Simulation summary

| Formula | Symmetry | Theory | Result |
|---|---|---|---|
| Rh2AuBi2 | P4/mbm | r²SCAN | (ρλ)_max (worst transport axis) 29.8 ×10⁻¹⁶ Ω m² |
| Mg2Au8Sn | Immm | r²SCAN | (ρλ)_max (worst transport axis) 19.2 ×10⁻¹⁶ Ω m² |
| Zr8Rh | I4/mmm | r²SCAN | (ρλ)_max (worst transport axis) 16.7 ×10⁻¹⁶ Ω m² |
| Sc6Pt2In | Immm | r²SCAN | (ρλ)_max (worst transport axis) 42.2 ×10⁻¹⁶ Ω m² |
| Mg3RhAg | Cmcm | r²SCAN | (ρλ)_max (worst transport axis) 20.4 ×10⁻¹⁶ Ω m² |
| Sc2Pd5Au | Pbam | r²SCAN | (ρλ)_max (worst transport axis) 25.5 ×10⁻¹⁶ Ω m² |
| Mn3Pt | P6_3/mmc | r²SCAN | (ρλ)_max (worst transport axis) 20.6 ×10⁻¹⁶ Ω m²; spin polarization P of the electric current 3 % |
| Mg8Pt2In | C2/m | r²SCAN | (ρλ)_max (worst transport axis) 22.0 ×10⁻¹⁶ Ω m² |
| LaIn2 | P6/mmm | r²SCAN | (ρλ)_max (worst transport axis) 20.7 ×10⁻¹⁶ Ω m² |
| HfPd7As2 | I4/mmm | r²SCAN | (ρλ)_max (worst transport axis) 27.1 ×10⁻¹⁶ Ω m² |
| Sc2Cu7 | R-3m | r²SCAN | (ρλ)_max (worst transport axis) 14.3 ×10⁻¹⁶ Ω m² |
| La6AgGa | I4/mmm | r²SCAN | (ρλ)_max (worst transport axis) 99.7 ×10⁻¹⁶ Ω m² |